| compound | symmetry | method | ΔHf [eV/atom] |
|---|---|---|---|
| RbAgHfTe3 | Cmcm | r2SCAN+rVV10 | -0.87 |
| ordered Mg₀.₅Cd₀.₅As₂ | P222₁, #17 | DFT-r2SCAN | -0.28 |